Computed values

formula & method & remark & energy relative to the free gas (at the transition state for passing through) [eV] \\
\hline
one HCl molecule on free-standing monolayer hexagonal BN with a 13-atom nanopore (the three rings meeting at one B) whose 9 rim atoms each bear a single H & HSE06-D3(BJ) on r2SCAN+rVV10 geometries & r2SCAN+rVV10 missed its lab check on the few such cases measured; partly strain, at r2SCAN+rVV10's lattice constant; only a gas that has settled in a well meets a barrier & -0.156 \\